Computed values

orthorhombic Rb2PdTe2 (Immm) | r2SCAN meta-GGA | density: 4.97 g/cm³ | energy above competing phases: -26 meV/atom | cohesive energy: 2.98 eV/atom
trigonal Ba2NiWO6 (P-3m1) | r2SCAN+U | density: 6.99 g/cm³ | energy above competing phases: 140 meV/atom
MnSbO4 (I41md) | r2SCAN+U | density: 6.08 g/cm³ | states at Fermi level: 0.024 per eV per atom
orthorhombic Tc2N (Pnnm), spin-unpolarized | DFT (PBE) | density: 9.99 g/cm³ | cohesive energy: 6.29 eV/atom | states at Fermi level: 0.80 per eV per atom
BiMgF7 (C2/c) | r2SCAN meta-GGA | density: 5.53 g/cm³ | cohesive energy: 3.68 eV/atom
monoclinic BaCo2O4 (P2_1) | r2SCAN+U | density: 4.81 g/cm³
rhombohedral Gd2C (R-3m) | r2SCAN meta-GGA | density: 7.67 g/cm³ | energy above competing phases: -108 meV/atom | cohesive energy: 5.55 eV/atom | states at Fermi level: 0.35 per eV per atom
half-Heusler FeZrTe | r2SCAN+rVV10 | density: 8.29 g/cm³ | energy above competing phases: 246 meV/atom | cohesive energy: 4.94 eV/atom
hexagonal ScNbN2 (P6_3/mmc) | r2SCAN meta-GGA | density: 6.38 g/cm³ | energy above competing phases: -107 meV/atom | cohesive energy: 6.88 eV/atom
triclinic Sc2Sn3I8Br4 (P-1) | r2SCAN+rVV10 | density: 4.58 g/cm³ | energy above competing phases: 36 meV/atom | cohesive energy: 3.22 eV/atom
tetragonal AcCuSn (P4_2mc) | r2SCAN meta-GGA | density: 8.28 g/cm³ | energy above competing phases: 29 meV/atom | cohesive energy: 4.16 eV/atom | states at Fermi level: 0.52 per eV per atom
Na2LiNi3O8 (Pm) | r2SCAN+U | density: 3.97 g/cm³ | energy above competing phases: 81 meV/atom